The band of the scissor of CH2 bonded to two C (mixed with the bend of CH bonded to two C and Ir; C-C stretch of CH bonded to two C and Ir; 3 modes per cell) at the reacting site after the step O-H* + Ir(MeCp)(chd) → O-Ir(chd)* + MeCpH (chd = 1,3-cyclohexadiene) on α-cristobalite SiO2(101) with 4.9 single silanols per nm² (1.6 nm² cell) was studied in r2SCAN+rVV10 (remark: such values missed their lab check in r2SCAN+rVV10; the product may have lower forms), where its lower end of the band's harmonic frequency range equals 1440 cm-1 and its upper end of the band's harmonic frequency range equals 1479 cm-1.